Computed values

With DFT-PBEsol, we obtain for TaSiC2 (P3m1) (biaxially strained by +1.5% in the ordered crystal's own (0001) plane) a density of states within about 0.4 eV of the Fermi level of 0.248 states/eV per atom. With DFT-r2SCAN, we obtain for Sb_Se in palladium diselenide (Pa-3) (3.12% Sb doping) a density of states within about 0.4 eV of the Fermi level of 0.540 states/eV per atom.